## OH-containing amorphous SiO2 (OH/Si molar ratio 1/6, cell composition Si36O75H6), reaction Si-OH + H2O → Si-OH + H2O of one molecule with one Si-OH bond, at one 1.61 Å bond selected for a low transition-state energy, attacked Si coordinated by 4 O, leaving O by 1 H and 1 Si, Si–O–H angle 120°
transition-state theory on r2SCAN+rVV10 results
remark: not checked against measurements; the glass is a bond-switching model; no tunnelling or back reaction
log₁₀ A (pre-exponential factor A in s⁻¹, with zero-point correction, 25 °C): 13.6
log10 rate coefficient (s⁻¹, molecule already at the bond, 400 °C): 1.9
log10 of the reaction rate per bond in s⁻¹ at 400 °C, in equilibrium with the gas at 1 bar: -0.1
log₁₀ A (pre-exponential factor A in s⁻¹, with zero-point correction, 400 °C): 12.8
log10 rate coefficient (s⁻¹, molecule already at the bond, 900 °C): 6.3
log10 of the reaction rate per bond in s⁻¹ at 900 °C, in equilibrium with the gas at 1 bar: 2.0

## an isolated pair of neutral Ge and Rh atoms, lowest electronic state found, relative to the separate atoms
scalar-relativistic Hartree-Fock results
remark: not checked against measurements
E_int at R = 1.3 Å: 39.90 eV
E_int at R = 1.4 Å: 24.66 eV
E_int at R = 1.5 Å: 15.15 eV
E_int at R = 1.6 Å: 9.225 eV
E_int at R = 1.8 Å: 3.193 eV
E_int at R = 2 Å: 0.815 eV

## clean copper (111) surface, reaction [C5H4N]* + Hf(NMe2)4 → NMe2* + [C5H4N]Hf(NMe2)3* (Hf(NMe2)4 = tetrakis(dimethylamido)hafnium) at a full inhibitor layer of pyridine (bound by pyridine → C5H4N* + ½ H2; 4.7 per nm²), less one molecule per cell,, in-plane cell area 1.48 nm², pressure of the gas 10 Pa
transition-state theory on rev-vdW-DF2//r2SCAN+rVV10 results
remark: not checked against measurements; from a constrained structure, not a true saddle; the final products' energy is unknown; with estimated vibrations
log10 of the net rate per site in s⁻¹ at 150 °C, for this reaction in the absence of competing ones: -21.1
log10 of the net rate per site in s⁻¹ at 250 °C, for this reaction in the absence of competing ones: -18.1
log10 of the net rate per site in s⁻¹ at 350 °C, for this reaction in the absence of competing ones: -16.0

## amorphous In-Ga oxide (In:Ga = 1:5), Ga atom (bonded to 6 O; to 5 O without the defect; 2.38 Å from the defect) at interstitial H (charge -1; as a hydroxyl; nearest metals Ga at 2.4 Å, Ga at 2.4 Å, In at 2.5 Å, In at 2.6 Å and Ga at 3.0 Å)
HSE06 on r2SCAN geometries results
remark: such values missed their lab check; a learned potential made the glass; metals trap two of the electrons, and in HSE06 such forms are almost never as stable as charge +1
⁷¹Ga C_Q: -15.6 MHz